- LiCrS (F4̄3m): r2SCAN meta-GGA calculated least direct gap 0.61 eV
- TlFeF₄ (P4/mmm): r2SCAN+U calculated least direct gap 3.55 eV
- CsMgF₃ (Pm3̄m): HSE06 hybrid DFT calculated least direct gap 9.20 eV
- Pb₇Fe₇F₃₄ (P1̄): r2SCAN+U calculated least direct gap 1.02 eV
- FeGaAs₂ (I4̄2d): r2SCAN meta-GGA calculated least direct gap 0.83 eV
- K₄H₂O (R3̄m): HSE06 hybrid DFT calculated least direct gap 3.59 eV, density 1.67 g/cm³
- Ba₂SrWO₆ (C2/m): HSE06 hybrid DFT calculated least direct gap 4.47 eV
- Lu₂ZnHfO₆ (P2₁): r2SCANh calculated least direct gap 5.03 eV, calculated band gap with spin-orbit coupling 5.00 eV, density 9.33 g/cm³, energy above competing phases 42 meV/atom